Calculations on the reaction GeH4(g) → GeH3* + H* (dissociative adsorption) at the two atoms of one dimer (bare Si and bare Si) on clean Si(001)-(2×1) surface with one Ge substituted just below the reaction site (2.36 nm² cell) with r²SCAN+rVV10 yield a Ge–Si distance for the bond formed in the reaction, in the product of 2.37 Å and a H–Si distance for the bond formed in the reaction, in the product of 1.49 Å.

Calculations on the reaction Ge2H6(g) → GeH3* + GeH3* (dissociative adsorption; the two halves go to facing atoms of two dimer rows) at whichever two nearby dimer atoms give the lowest path (bare Si and bare Si) on bare Si(001)-(2×1) surface, biaxial strain −1.5% (2.29 nm² cell) with r²SCAN+rVV10 (remark: a state with two lone dangling bonds may have a lower, spin-polarized form) yield a shorter of the two new Ge-Si bond distances in the product of 2.38 Å and a r(Ge-Si) of the longer of the two newly formed bonds in the final state of 2.38 Å.